First-principles data

At the DFT-r2SCAN level, an O atom (bonded to 2 Ga and 1 Zn; 2.48 Å from the defect) at an O vacancy holding two H (charge 0; as two H on metals; the missing O was bonded to 3 Ga; nearest metals Ga at 1.6 Å, Ga at 2.1 Å, Ga at 2.8 Å, Ga at 2.9 Å and Zn at 3.3 Å) in a-InGaZnO₄ (cooling rate 3 K/ps) (remark: not checked against measurements; a learned potential made the glass; includes a lasting rearrangement of the glass; with the core hole its sign may differ) shows an O 1s BE shift (initial state only) vs. mean O BE of the defect-free film of -0.04 eV and an initial-state oxygen 1s core-electron binding energy minus that of the same atom without the defect of -0.28 eV.